| compound | space group | case | method | theoretical smallest direct gap [eV] |
|---|---|---|---|---|
| SnBiSbTe4 | R3m | - | r2SCAN | 0.419 |
| (11-20)-oriented Al2PAs surface | P3m1 | 4.0 Å thick layer | HSE06@PBE | 3.025 |
| 2H-tungsten ditelluride | - | isolated sheet, 4 layers thick | r2SCAN+rVV10 | 1.126 |
| SnSiO4 | Cmmm | - | PBEsol+D3 | 1.775 |
| Mg2ZnO3 | C2/m | - | HSE06@PBE | 5.011 |
| SiGeO4 | Cmmm | (100) surface, 9.2 Å film | HSE06@PBE | 4.222 |
| InGaSeTe | P3m1 | sheet, 3 layers | HSE06 | 1.200 |
| Mg2CdZnO4 | P3m1 | (11-20) surface, 6.7 Å film | HSE06@PBE | 3.008 |